Simulation summary

| Compound | Space group | Method | Density of states at the Fermi energy [per eV per atom] |
|---|---|---|---|
| Ge1 N2 Ti3 | P6$_3$/mmc | r2SCAN | 0.42 |